Simulation summary

compound; symmetry; method; density of states within about 0.2 eV of the Fermi level [states/eV per atom]
Ge2Te3; P-31m; MS0; 0.381